Compound	Case	Theory	Remark	Gibbs energy of the first transition state relative to the separated reactants (Si-O forms, 25 °C) [kJ/mol]
H₃PO₄-mediated scission of the Si–O bond of Si(C₆H₅)(OH)₂-OSiH₃, a cluster model of a low-κ film or a silane monolayer, in water	microsolvated by 3 extra waters, 1 mol/L etchant, associative route	ωB97M-V/SMD//B3LYP-D4	this method missed its lab check; in ωB97M-V/SMD it lies below a neighboring minimum, so is no barrier from that side	52.2